Simulation summary

compound	symmetry	system	method	result
ZnSnS₂	-	atomically thin sheet, bilayer, parallel stacking, S over S	HISS	theoretical E_gap 0.0 eV
TmNaSe₂	R-3m, rhombohedral	-	DFT-PBEsol	volume per atom 25 Å³ per atom